Compound  Symmetry  Case  Theory  Remark  Result
wurtzite Al0.83Sc0.17N with Lu on 4.17% of the cation sites  -  stress-free, one quasi-random Al38Sc8Lu2N48 cell, uniform polarization reversal through the layered hexagonal structure  DFT-r2SCAN  not checked against measurements  energy barrier for polarization reversal 161.5 meV per formula unit; ΔE between final and initial polarization states, E_final − E_initial, with dopants kept on their original sites 1.0 meV per formula unit; c-axis spontaneous polarization, half the polarization change on switching 121.0 μC/cm2
cyclo[C(C(CH)(CH3))CHCHC(CH3)CHCH]* + O* → cyclo[C(C(CH)(CH3))CHCHC(CH2)CHCH]* + OH* on Ru(10-11)  -  -  r²SCAN+rVV10//rev-vdW-DF2  not checked against measurements  reaction energy at infinite separation of the adsorbed species -0.08 eV
the gas-phase silylation SnCl4 + SiHCl3 → Sn(SiCl3)Cl3 + HCl  -  -  ωB97X-D3(BJ)  -  entropy change from separated reactants to the transition state on the singlet potential energy surface at 298 K and 1 bar -154.2 J/(mol K); ZPE contribution to ΔH‡ relative to the separated reactants on the singlet surface -9.0 kJ mol⁻¹
amorphous InGaZnO4 (cooled at 3 K/ps)  -  -  DFT-HSE06  a learned potential made the glass  In contribution to the VBM 2 %; Ga contribution to the VBM 1 %; Zn contribution to the VBM 12 %; O contribution to the VBM 85 %
LaIr3  R-3m, #166  r2SCAN-relaxed structure  LAK + Boltzmann transport with a constant relaxation time  the same calculation in r2SCAN missed its lab check on Hall coefficients for a constant mean free path  normal Hall coefficient at 295 K (low field along a, negative for n-type conduction) 3.24 ×10⁻¹⁰ m³/C; weak-field ordinary Hall constant at 295 K for a c-axis field (positive if hole-like) 3.54 ×10⁻¹⁰ m³/C; ordinary Hall coefficient R0 in the weak-field limit at 295 K, averaged over directions (negative for electron-like carriers) 3.34 ×10⁻¹⁰ m³/C
α-cristobalite SiO2(101) surface with 4.9 single silanols/nm²  -  etch step (*O)SiF3 + SF4(g) → *OSF3 + SiF4(g) (SF4 breaking the last Si-O back bond; once the site has reacted with 2 HF), periodic slab with a lateral area of 1.63 nm²  rev-vdW-DF2//r²SCAN+rVV10  not checked against measurements  adsorption energy ΔE_ads of the unreacted species (more negative = more strongly bound) -0.47 eV; ΣE(isolated products) − ΣE(isolated reactants) 0.13 eV; energy of the separated products relative to the separated reactants for the best site found -0.28 eV; ΔE (separated reactants → adsorbed products) -0.06 eV
gas-phase dissociation MgHEt → MgH + C2H5  -  -  r²SCAN-D4//ωB97X-D3(BJ)  not checked against measurements  BDE(0 K) 2.09 eV
splitting of the HF adsorbate into fluorine and hydrogen adatoms on the silicon-terminated (011) face of IrSi (unit-cell edges b < a < c)  -  -  harmonic transition-state theory on r²SCAN+rVV10//rev-vdW-DF2  the same calculation in rev-vdW-DF2 missed its lab check on barriers  200 °C forward rate constant, log10(k/s⁻¹) 11.3; 300 °C forward rate constant, log10(k/s⁻¹) 11.3; 400 °C forward rate constant, log10(k/s⁻¹) 11.3; log10 of the reverse rate constant in s⁻¹ at 300 °C, per site at unit coverages -4.9; base-10 logarithm of the reactive sticking coefficient at 300 °C -0.1